Simulation summary

crystal	system	functional	remark	segregation energy from the fifth atomic layer to the top atomic layer (a site that bears an adatom) (negative if favourable) [eV]	segregation energy from the fifth atomic layer to the top atomic layer (a threefold site) (negative if favourable) [eV]	segregation energy from the fifth atomic layer to the third atomic layer (negative if favourable) [eV]
GaN (0001̄) surface, 2×2, Ga adatoms, otherwise adsorbate-free	neutral Sb atom on N's site, slab model with a 1.05 nm² lateral cell	RPBE//r2SCAN+rVV10	r2SCAN+rVV10 missed its lab check	-4.84	-4.44	-2.49